Task: estimate the r2SCAN meta-GGA result for rhombohedral Cl2 La1 P2 Ta1 in R-3m (remark: doubtful: it includes the strain energy of another functional's geometry).
Answer: E_form -0.87 eV atom⁻¹

Q: What does GGA-PBEsol give for La2CoO4 in I4/mmm (+2% biaxial strain in the (001) plane, other dimensions held)?
A: The magnetic moment is 0.25 μB per atom.

Q: What does MS2 give for a 2D form of molybdenum rhenium sulfide (MoReS4) (biaxial in-plane strain ε = +6%)?
A: The work function is 4.77 eV.

Q: What does GGA-PBEsol give for orthorhombic Fe3Co4Ni5 intermetallic in Pmm2 (strained +1.8% in shear between [001] and [010])?
A: The mean density of states in a window of roughly ±0.4 eV centred on EF is 0.888 states/eV per atom, the spin polarization around the Fermi energy is -45.14 %, the largest local magnetic moment (spin contribution) is 2.738 μB, the strain energy Es is 1.570 meV atom⁻¹ and the shear stress τ is 2.706 GPa.

Task: estimate the CHGNet 0.3.0 (machine-learned potential) result for orthorhombic Ge1 O6 Si2 in C222 (biaxially strained by +2.4% in the (001) plane).
Answer: strain energy Es 5.215 meV atom⁻¹ and average of the two in-plane principal stresses (tension taken as positive) 2.394 GPa

Task: estimate the DFT-LDA result for hexagonal C1 S1 Tl2 V1 in P-6m2 (ferromagnetic (0001) sheets with alternating magnetization).
Answer: average volume per atom 18.7 Å3/atom

Task: estimate the PBE0@PBE result for monoclinic Mo4 S1 Se7 in Cm (biaxially strained by +0.8% in the (100) plane).
Answer: calculated minimum vertical band gap 2.337 eV

Task: estimate the GGA-PBEsol result for tetragonal lithium zinc tin sulfide (Li2ZnSnS4) in I-4.
Answer: E_form -0.92 eV atom⁻¹

Q: What does PET-OMat-S (machine-learned potential) give for cubic potassium rubidium copper fluoride (KRbCu2F6) in Fm-3m?
A: The bulk modulus B is 71 GPa.

Task: estimate the PW91 result for Si5GeN8 in Pm (-1.5% uniaxial strain along [100]).
Answer: calculated minimum vertical band gap 4.136 eV

Q: What does GGA-PBE give for rhombohedral Al1 As1 In1 P1 in R3m (biaxially strained by +1.6% in the (11-20) plane)?
A: The CBM effective mass is 0.07 m₀.

Task: estimate the GGA-PBEsol result for tetragonal barium strontium fluoride (BaSrF4) in P4/mmm.
Answer: bulk modulus B 67 GPa

Q: What does r2SCAN meta-GGA give for rhombohedral iron nickel oxide (FeNi5O8) in R-3m?
A: The largest local magnetic moment (spin contribution) is 3.950 μB.

Q: What does PBE+rVV10L give for W2TaSi6 in Fmmm?
A: The mean density of states in a window of roughly ±0.2 eV centred on EF is 0.264 states/eV per atom.

Q: What does rigid-ion Morse (force field) give for tetragonal magnesium zinc oxide (MgZn3O4) in I-42m (biaxially strained by +0.75% in the (100) plane)?
A: The strain energy Es is 0.292 meV atom⁻¹ and the average of the two in-plane principal stresses (tension taken as positive) is 0.518 GPa.

Task: estimate the revPBE result for ZrTiSiGe in Pm (remark: doubtful: it includes the strain energy of another functional's geometry).
Answer: E_form -0.71 eV atom⁻¹